Calculated properties

We ran GGA-PBEsol on Ga2Al2P3As [Pm] (+2.4% uniaxial strain parallel to [100]) and found that its hole effective mass (harmonic mean over directions) is 0.218 m_e, its E_strained − E_unstrained is 4.518 meV atom⁻¹ and its uniaxial stress σ (positive in tension) is 2.960 GPa.
When PbTiO2S [P4mm] is calculated with GGA-PBE (remark: without LO-TO splitting), the highest Γ-point phonon frequency is 444 cm⁻¹.